Calculated properties

compound; symmetry; case; functional; remark; result; measured
SnGeSTe; No. 8; (010) surface plane, slab thickness = 8.4 Å; DFT-PBE; -; surface energy per unit area 0.2 J m⁻²; -
MoIrO5; No. 38; (010) surface plane, slab thickness = 5.9 Å; DFT-r2SCAN; -; workfunction 5.6 eV; -
Zr2TiHfO8; No. 121; neutral Vac_{Zr} defect, 24-atom supercell; PBE+U; -; "calculated largest energy gap near the Fermi level 3.003 eV; calculated energy gap between occupied and unoccupied states 0.048 eV"; -
ordered Ta0.5Nb0.5P; No. 44; neutral Nb_{Ta} defect, 32-atom host supercell, chemical potentials taken from the elemental phases; DFT-r2SCAN; -; formation energy E_f -0.2 eV; -
MgZn3O4; -; (010) film, about 8 Å thick ({110} on the underlying tetragonal axes); DFT-PBE; -; E_vac − E_VBM 5.9 eV; -
TlPbI3; Cmcm; -; AM05; -; formation enthalpy -0.7 eV atom⁻¹; -
MoWS2Se2; No. 6; isolated sheet, thickness of 2 layers; PBE+D3(BJ); -; energy of cleavage 0.6 J m⁻²; -
ordered Ga0.5Al0.5N; No. 8; (010) surface plane, slab thickness = 6.3 Å; revPBE+D3; -; EA 3.3 eV; -
AlIn5P2As4; No. 6; neutral Al_{In} defect (site 3 of 5), 24-atom host supercell, chemical potentials taken from the elemental phases; PBE+D3(BJ); doubtful: it includes the strain energy of another functional's geometry; formation energy E_f -0.4 eV; -
ordered Ga0.2Al0.8As; No. 160; (11-20) surface plane, slab thickness = 8.1 Å; DFT-PBE; -; surface energy per unit area 0.7 J m⁻²; -
ordered RuCl0.5Br2.5; No. 38; S_{Br} defect (site 3 of 3), dopant: S, 20%; LAK; -; density of electronic states g(E) within roughly 0.4 eV on either side of the Fermi level 0.579 states/eV per atom; -
ordered Sb2S1.5Te1.5; No. 8; isolated sheet, 1-layer-thick film; DFT-r2SCAN; doubtful; E_vac − E_VBM 5.9 eV; -
Ba6N2SbBi; No. 187; O_{N} defect, 1 of 6 replaced; MACE-MPA-0 (machine-learned potential); -; ΔE_sub -4.2 eV; -
LiCsBrCl; No. 129; -; DFT-PBEsol; -; V/N 30 Å³/atom; -
AlB2-type NbB2; P6/mmm; (10-11) surface, 8.3 Å film; DFT-PBEsol; -; workfunction 4.4 eV; NbB2 (P6/mmm): work function 4.03 eV (extrapolated to 0 K from linear high-temperature dependence)
ilmenite nickel titanate; -; (0001) surface plane, slab thickness = 18.1 Å; DFT (LDA); -; workfunction 7.0 eV; -